formula	symmetry	case	observed	method	remark	result
a shorted capacitor of polar (Pca21) Hf0.5Zr0.5O2 (001) on W(110) and under Mo(110)	-	8 cation planes thick, ordered alloy, bcc W and bcc Mo strained to fit the film, abrupt single-domain model, polarization counted from cubic fluorite, at the top electrode	-	PBEsol on r2SCAN+rVV10 geometries	the same calculation in r2SCAN+rVV10 missed its lab check; sensitive to the k-mesh; includes any change in the interface's bonding	change in electron barrier height on polarisation reversal (pointing away from the electrode minus towards it) 0.25 eV
cubic Sr-Cd compound SrCd	No. 221	-	a = 4.003 Å (cubic)	r2SCAN	-	unit-cell parameter a 4.041 angstrom
orthorhombic TiSi2 (titanium silicide)	No. 70	Ar replacing Si (ArSi), lattice parameters ordered a < b < c	-	r2SCAN + defect scattering theory	not checked against measurements	direction-averaged residual resistivity per atomic percent in the dilute limit 17.7 μΩ cm per at.%; a-axis residual resistivity per atomic percent in the dilute limit 15.5 μΩ cm per at.%; b-axis residual resistivity per atomic percent in the dilute limit 16.9 μΩ cm per at.%; residual resistivity increase per at.% of defects along [001], dilute limit 20.8 μΩ cm per at.%
low-density a-InGaZnO4 containing one V_O, ρ = 4.75 g cm⁻³	-	EF at the CBM, referenced to ½O2	-	HSE06 (relaxed in HSE06)	a learned potential made the glass; not checked against measurements	standard deviation over samples of the lowest formation energy among all sites, charge +2 0.14 eV; standard deviation over samples of the lowest formation energy among all sites, charge 0 0.11 eV